Simulation summary

amorphous form of Ga2O3, O atom (bonded to 3 Ga; 3.25 Å from the defect) at an O vacancy (charge 0; the missing O was bonded to 3 Ga; nearest metals Ga at 1.7 Å, Ga at 1.9 Å, Ga at 3.1 Å, Ga at 3.2 Å and Ga at 3.7 Å) by LAK on r2SCAN geometries (remark: such values missed their lab check; a learned potential made the glass; includes a lasting rearrangement of the glass) → C_Q (e²qQ/h) of ¹⁷O 4.51 MHz
amorphous In-Ga-Zn oxide (In:Ga:Zn = 1:1:2), O atom (bonded to 2 In and 1 Ga; 2.96 Å from the defect) at an O vacancy (charge 0; the missing O was bonded to 1 In, 1 Ga and 2 Zn; nearest metals Zn at 1.6 Å, Zn at 1.7 Å, In at 2.1 Å, Ga at 2.9 Å and Ga at 3.7 Å) by r²SCAN (remark: such values missed their lab check; a learned potential made the glass; includes a lasting rearrangement of the glass; the sign means little, as η is near 1) → C_Q (e²qQ/h) of ¹⁷O 4.22 MHz, quadrupolar asymmetry 0.99